r²SCAN gives ZnSiBiSb in I212121 a bulk modulus of 52 GPa. LAK predicts that Ta2TiHfSi8 in P2 (+2.25% shear, axes [001] and [010]) has a density of states within about 0.4 eV of the Fermi level of 0.245 states/eV per atom. GGA-PBEsol predicts that CaYIr2Ga in Imm2 has a lowest optical phonon at the zone centre (negative if imaginary) of 90.84 cm⁻¹. SevenNet-l3i5 (machine-learned potential) predicts that Cu5MgS5Se in P3m1 has a formation energy of -0.36 eV/atom. r²SCAN predicts that Sn2Ge2Si3 in R3m has a formation energy of 0.11 eV/atom. GGA-PBEsol gives CrPt9Ag2 in P4/mmm (spins alternating (110) planes) a net magnetic moment of 0.00 μB/atom. MACE-MPA-0 (machine-learned potential) predicts that Ag2C2N2TeSe in P3m1 has an elastic constant C44 of 4.72 GPa, a Poisson's ratio (Hill average) of 0.397, a longitudinal speed of sound in a polycrystal of 2.991 km/s, a transverse speed of sound in a polycrystal of 1.237 km/s and an elastic Debye temperature of 137.7 K. LDA predicts that ZnInF6 in R-3 has a density of states within about 0.2 eV of the Fermi level of 1.328 states/eV per atom. rVV10 predicts that GeH3BCl5AsSi in P21/m (P = 1 GPa) has a mean electron effective mass of 1.05 m_e. r²SCAN predicts that Ag2SiSe3 in P21/c has a formation energy of -0.33 eV/atom. PET-OMat-S (machine-learned potential) gives Ag3Ge in Pm-3m a volume of 17.9 Å³/atom. MS-B86bl gives C6H4BClF3NO2 in C2/c (remark: doubtful: it includes the strain energy of another functional's geometry) a formation energy of -0.68 eV/atom.